Simulation summary

We ran TM on Te on the Se site (Te_{Se}) in rhombohedral palladium selenide (Pd₂Se₃) [R-3c] (1 in 24) (remark: doubtful: it includes the strain energy of another functional's geometry) and found that its ΔE_sub is 0.01 eV.
When Br on the B site (Br_{B}) in hexagonal VB₂ (1 in 16) is calculated with PET-OMAD-S (machine-learned potential), the ΔE_sub is 9.45 eV.
When Ru on the Ti site (Ru_{Ti}) in Heusler TiCo₂Al [Fm-3m] (1 in 8) is calculated with r²SCAN, the ΔE_sub is 1.41 eV.
We ran WC on Zn on the Al site (Zn_{Al}) (site 1 of 2) in orthorhombic aluminum hydride (AlH₃) [Cmcm] (1 in 18) (remark: doubtful: it includes the strain energy of another functional's geometry) and found that its ΔE_sub is 2.70 eV.